Simulation summary

According to PBEsol, a (100)-oriented surface of tetragonal BaAu3Ge (I4mm) (thickness t = 4.7 Å) has a density of states within about 0.2 eV of the Fermi energy of 0.609 states/eV per atom.
At the SevenNet-l3i5 (machine-learned potential) level, orthorhombic SrSnS2 (Pmn21) shows a mean atomic volume of 27.1 Å3/atom.
At the MACE-MPA-0 (machine-learned potential) level, monoclinic Au5Zn2Ga2 (C2/m) (remark: without LO-TO splitting) shows a highest optical phonon frequency at Γ of 167 cm^-1.
At the vdW-DF2 level, S-site Br (next to 2 Ti and 1 Zr) in monoclinic ordered Zr0.5Ti0.5S2 (C2/m) (site fraction 1/24) (remark: doubtful) shows a total spin moment m_s of the cell of 0.378 Bohr magnetons and a maximum local spin moment of 0.109 Bohr magnetons.
According to LDA, a (111)-oriented surface of antifluorite Mg2C (thickness t = 12.5 Å) has a specific surface energy of 0.94 J/m^2.
According to HSE06, C-site N in MAX-phase Nb2GaC (site fraction 1/8) has a density of states within about 0.4 eV of the Fermi energy of 0.315 states/eV per atom.
At the PBEsol level, a (10-10)-oriented surface of hexagonal Sc6AgTe2 (P-62m) (thickness t = 20.2 Å) shows a density of states within about 0.2 eV of the Fermi energy of 1.237 states/eV per atom.
According to SCAN+rVV10, a neutral Zn vacancy (site 3 of 3) in monoclinic ordered Mg0.4Zn0.6Se0.6Te0.4 (Cm) (supercell size: 30 atoms) (remark: doubtful: the moment doesn't fit the electron count, so bands are partly filled on this k-mesh) has a total spin moment m_s of the cell of 1.236 Bohr magnetons and a maximum local spin moment of 0.213 Bohr magnetons.
At the BEEF-vdW level, the (001) surface of CaSe2O5 (C2/c) (10.7 Å film) (remark: doubtful: it includes the strain energy of another functional's geometry) shows a specific surface energy of 0.26 J/m^2.
According to GFN1-xTB (tight binding), Si35C33O2 (P1) (middle pair) (remark: doubtful: it includes the strain energy of another functional's geometry) has a binding energy E_b of the defect pair (negative for attraction) of -1.398 eV.
According to HSE06, a neutral Pt vacancy (4-fold site) in YPt2Ge2 (P4/nmm) (30-atom cell, from the pure elements) (remark: doubtful: it includes the strain energy of another functional's geometry) has an energy of formation of 1.42 eV.
According to HSE06, the (010) surface of TiNb2Mo3 (Cmm2) (4.5 Å film) (remark: doubtful: it includes the strain energy of another functional's geometry) has a specific surface energy of 2.61 J/m^2.
At the r2SCAN level, a neutral Hg-on-Cd antisite in CdHg3S2Te2 (Amm2) (32-atom cell, from the pure elements) shows an energy of formation of 0.93 eV.
According to r2SCAN, a (10-11)-oriented surface of rhombohedral Ag2Cu3 (R-3m) (thickness t = 4.7 Å) has a density of states within about 0.2 eV of the Fermi energy of 0.264 states/eV per atom.
According to optPBE-vdW, monoclinic ScIrGa2 (P21/m) has a density of states within about 0.4 eV of the Fermi energy of 0.575 states/eV per atom.
According to HSE06, trigonal HfNb7C6Si2 (P3m1) has a density of states within about 0.4 eV of the Fermi energy of 0.326 states/eV per atom.